DFT results

r2SCAN+rVV10 gives the etch step *MoOF3 + *F → MoOF4(g) (the Mo is an adatom, and takes F from the terrace) on Mo(110) + 3.6 F nm⁻² (terrace) (1.12 nm² supercell) (remark: other bonds change too; the saddle may be that of another motion) a Bader charge on the reacting F atom in the transition state of -0.63 e.
r2SCAN on r2SCAN+rVV10 geometries predicts that a surface O atom (bonded to 2 Hf, and to C of the adsorbate; 0.2 Å above the adsorbate-free surface's top heavy atom) beside intact adsorbed acetylacetone (enol) on clean (001)-oriented monoclinic HfO₂ surface (0.95 nm⁻² coverage) (remark: the surface is metastable, as it has a lower form; at best metastable, as a reacted form is lower; a bond of the surface opens) has a ground-state q_Bader(O) of -1.24 e and an atoms-in-molecules (AIM) charge on O with the core vacancy present and its charge counted of -0.74 e.
ωB97M-V//ωB97X-D3(BJ) predicts that the ionizing collision of an electron with a free MoSCl₂ molecule producing MoSCl + Cl⁺ + 2e (remark: not checked against measurements) has a thermodynamic energy threshold E_thr at 0 K of 17.09 eV.
scalar-relativistic r2SCAN predicts that the oxygen–krypton neutral-atom pair in isolation (lowest state found, positive when the dipole vector (− to +) points toward Kr) has a μ(R = 1 Å) of -0.61 D, a μ(R = 1.1 Å) of 0.32 D, a μ(R = 1.2 Å) of 1.17 D, a μ(R = 1.3 Å) of 1.89 D, a μ(R = 1.4 Å) of 2.45 D and a μ(R = 1.5 Å) of 2.87 D.